Crystal & Symmetry & System & Theory & Result \\
\hline
Hg$_{2}$MoO$_{4}$ & No. 7 & - & r²SCAN with independent particles and HSE06's gap, at long wavelengths & static birefringence Δn (IPA) 0.441; long-wavelength refractive index (IPA) 2.37 \\
NaSbTeSe & No. 160 & temperature: 900, bands: hse06, carriers: holes, doping: 19 & AMSET without the carriers' screening of phonons (r²SCAN's bands fitted to HSE06's, with spin-orbit coupling) & thermoelectric power from AMSET for 10¹⁹ holes/cm³ at 900 K 590 μV/K; p-type PF_max (AMSET, 900 K) 26.8 μW/(cm K²); maximum p-type power factor along the best axis at 900 K from AMSET 33.8 μW/(cm K²); p-type power factor anisotropy at 900 K (AMSET, best-axis peak over worst-axis value at the same doping) 2.6; dimensionless figure of merit at 900 K, optimized over hole concentration, for an assumed phonon thermal conductivity 1.40 \\
TaTcSi & No. 189 & - & DFT-r2SCAN & ρ$_{calc}$ 11.62 g/cm3; energy relative to competing phases -59 meV per atom; atomisation energy per atom 6.95 eV/atom; DOS at E$_{F}$ 0.68 per eV per atom \\
AgScHfO$_{4}$ & No. 62 & - & DFT-r2SCAN & calculated Kane energy E$_{P}$ of the lowest direct interband transition 0.13 eV \\
V2Mo2O11 & Pmn21 & - & r²SCAN+U & static dielectric constant 38.3 \\
BaPr2Se3 & P-3m1 & - & isotropic Eliashberg theory in r²SCAN & isotropic Eliashberg T$_{c}$ 0.4 K \\
YZrNbB$_{6}$ & No. 160 & - & DFT-r2SCAN & ρ$_{calc}$ 6.00 g/cm3; energy relative to competing phases 27 meV per atom; atomisation energy per atom 6.77 eV/atom; DOS at E$_{F}$ 0.09 per eV per atom \\
ZnGaAlO4 & Imma & - & DFT-r2SCAN & mean atomic volume 9.9 Å3/atom \\
Cu3Sn4 & R-3m & - & DFT-r2SCAN & ρ$_{calc}$ 7.87 g/cm3; energy relative to competing phases 55 meV per atom; atomisation energy per atom 3.45 eV/atom; DOS at E$_{F}$ 0.33 per eV per atom \\
Nb$_{4}$PTe$_{4}$ & No. 55 & - & r²SCAN+rVV10 & spin polarization of the current (negative for minority spin) 0.00 %; root-mean-square band velocity at E$_{F}$ 2.71 10⁵ m/s; lowest intraband plasma frequency over all polarization directions 0.62 eV; resistivity–mean free path product 78.0 10⁻¹⁶ Ω m²; ρλ along the best axis 38.7 10⁻¹⁶ Ω m²; ρλ along the worst axis 206.8 10⁻¹⁶ Ω m² \\
YTc$_{4}$Si$_{2}$ & No. 65 & - & r²SCAN+rVV10 & incompressibility 181 GPa \\
LaTa3O6 & P6322 & - & DFT-HSE06 & mean atomic volume 13.5 Å3/atom \\
(20$\bar{2}$1) NbMo$_{2}$Tc$_{3}$ surface & No. 164 & - & r²SCAN+rVV10 & surface formation energy 3.28 J/m² \\
ScNb4MoB12 & P6/mmm & - & DFT-r2SCAN & formation energy from the elements -0.73 eV/atom \\
Ta5Fe6GeSb4 & I-4 & - & DFT-r2SCAN & highest magnetic moment on any atom 2.29 μB; net magnetization 0.02 T; modulus of the electron spin polarization P(E$_{F}$) 26 %; FM stabilisation energy against the most favourable competing order -12 meV per magnetic atom \\
(11$\bar{2}$6) Ge$_{2}$Te$_{3}$ surface & No. 166 & - & r²SCAN+rVV10 & work function φ 4.92 eV \\
LiZrTe$_{2}$ & No. 164 & - & r²SCAN+D4 & lowest plasma energy E$_{p}$ over electric-field directions 1.95 eV; second-highest principal plasma energy divided by the highest 1; α$_{sol}$ (flat surface) 64 %; −Re(ε)/Im(ε) at a wavelength of 633 nm 0.00; spectral reflectance at 633 nm 36 %; ΔR between polarizations at 633 nm 14 points \\
Zn$_{2}$SnS$_{2}$Cl$_{4}$ & No. 137 & - & r²SCAN+rVV10 & mean atomic volume 24.5 Å3/atom \\
ordered Mg$_{0.2}$Zn$_{0.8}$Te & No. 156 & - & G₀W₀@r²SCAN (with r²SCAN's spin-orbit coupling added) & calculated minimum direct band gap (G0W0+SOC) 2.36 eV; calculated ΔE$_{g}$ (direct minus fundamental, SOC-corrected G0W0) 0.00 eV \\
Si$_{3}$O$_{6}$Se & No. 8 & - & r²SCAN+rVV10 & formation energy from the elements -2.67 eV/atom \\
Ca6Ti3Ta5N14 & R-3m & - & DFT-r2SCAN & net magnetization 0.00 μB/atom \\
L12 Cu$_{3}$Ag & No. 221 & - & DFT-r2SCAN & net magnetization 0.00 μB/atom \\
TiTaVO6 & I41md & - & Boltzmann equation in r²SCAN+U & r2SCAN+U average phonon linewidth-to-frequency ratio at 300 K 4.0 % \\
Be2B3C2N7 & P1 & - & the Bethe-Salpeter equation (on r²SCAN's bands) & Bethe-Salpeter binding energy E$_{b}$ of the first singlet exciton 0.287 eV; offset above S$_{1}$ of the lowest singlet exciton that is not optically dark 95 meV \\